Within r²SCAN, SrCu2RhN3 (Cmc21) is found to have a heat of formation of 0.20 eV/atom.